Simulation summary

- orthorhombic CuNiPt$_{10}$ (space group Imm2, No. 44): HSE06 hybrid DFT (remark: doubtful) E$_{mix}$ (ref. Pt$_5$Ni and Pt$_5$Cu, both P$\bar{6}$2m) -11.91 meV/atom